DFT results

the AlGaN (Al content 56.25%)/AlGaN (Al content 68.75%) heterojunction, (0001) orientation, at the in-plane lattice constant of GaN was studied in HSE06 + spin-orbit coupling, where its conduction-band edge of the second layer above that of the first layer equals 0.191 eV, its calculated band gap of the first layer equals 4.217 eV and its calculated band gap of the second layer equals 4.447 eV. Within a dielectric-dependent hybrid + spin-orbit coupling, the BiScO₃/KNbO₃ heterojunction, (001) orientation, at the in-plane lattice constant of KTaO₃ (remark: this method failed a lab check: barrier for electrons) is found to have a conduction-band edge of the second layer above that of the first layer of -1.266 eV. Within HSE06 + spin-orbit coupling, the InGaAs (In content 75%)/InGaAs (In content 37.5%) heterojunction, (001) orientation, at the in-plane lattice constant of InP is found to have a conduction-band edge of the second layer above that of the first layer of 0.133 eV, a valence-band edge of the first layer above that of the second layer of 0.021 eV, a calculated band gap of the first layer of 0.448 eV and a calculated band gap of the second layer of 0.602 eV. Within a dielectric-dependent hybrid + spin-orbit coupling, the β-Ga₂O₃/β-(Al₀.₇₅In₀.₂₅)₂O₃ heterojunction, (010) orientation, at the in-plane lattice constant of β-Al₀.₅In₀.₂₅Ga₁.₂₅O₃ is found to have a conduction-band edge of the second layer above that of the first layer of 0.823 eV, a calculated band gap of the first layer of 4.993 eV and a calculated band gap of the second layer of 6.049 eV. Within HSE06 + spin-orbit coupling, In0.125Ga0.875As0.6875P0.3125/In0.4375Al0.0625Ga0.5P on GaAs(001) is found to have a conduction-band edge of the second layer above that of the first layer of 0.228 eV, a valence-band edge of the first layer above that of the second layer of 0.390 eV, a calculated band gap of the first layer of 1.439 eV and a calculated band gap of the second layer of 2.058 eV. the In₀.₅₆₂₅Al₀.₁₈₇₅Ga₀.₂₅As/Al₀.₇₅Ga₀.₂₅As₀.₅₆₂₅Sb₀.₄₃₇₅ heterojunction, (001) orientation, at the in-plane lattice constant of InP was studied in HSE06 + spin-orbit coupling, where its conduction-band edge of the second layer above that of the first layer equals 0.786 eV, its valence-band edge of the first layer above that of the second layer equals -0.124 eV, its calculated band gap of the first layer equals 0.882 eV and its calculated band gap of the second layer equals 1.544 eV. Within HSE06 + spin-orbit coupling, the SiGe (Ge content 3.125%)/Ge heterojunction, (001) orientation, at the in-plane lattice constant of Si is found to have a conduction-band edge of the second layer above that of the first layer of 0.385 eV, a valence-band edge of the first layer above that of the second layer of -1.027 eV, a calculated band gap of the first layer of 1.097 eV and a calculated band gap of the second layer of 0.455 eV. the AlN/AlGaN (Al content 75%) heterojunction, (0001) orientation, at the in-plane lattice constant of AlN was studied in HSE06 + spin-orbit coupling, where its conduction-band edge of the second layer above that of the first layer equals -0.467 eV, its calculated band gap of the first layer equals 5.636 eV and its calculated band gap of the second layer equals 5.042 eV. In0.375Ga0.625P/GaAs on GaAs(001) was studied in HSE06 + spin-orbit coupling, where its conduction-band edge of the second layer above that of the first layer equals -0.226 eV, its valence-band edge of the first layer above that of the second layer equals -0.421 eV, its calculated band gap of the first layer equals 1.951 eV and its calculated band gap of the second layer equals 1.304 eV. In0.1875Al0.8125Sb/GaSb on InAs0.625Sb0.375(001) was studied in HSE06 + spin-orbit coupling, where its conduction-band edge of the second layer above that of the first layer equals -0.711 eV, its valence-band edge of the first layer above that of the second layer equals -0.470 eV, its calculated band gap of the first layer equals 1.449 eV and its calculated band gap of the second layer equals 0.268 eV. Within HSE06 + spin-orbit coupling, In0.8125Al0.1875As/InP on InP(110) is found to have a conduction-band edge of the second layer above that of the first layer of 0.146 eV, a valence-band edge of the first layer above that of the second layer of 0.465 eV, a calculated band gap of the first layer of 0.773 eV and a calculated band gap of the second layer of 1.384 eV. the SiGe (Ge content 87.5%)/SiGe (Ge content 71.875%) heterojunction, (001) orientation, at the in-plane lattice constant of Ge was studied in HSE06 + spin-orbit coupling, where its conduction-band edge of the second layer above that of the first layer equals -0.130 eV, its valence-band edge of the first layer above that of the second layer equals 0.093 eV, its calculated band gap of the first layer equals 0.811 eV and its calculated band gap of the second layer equals 0.774 eV.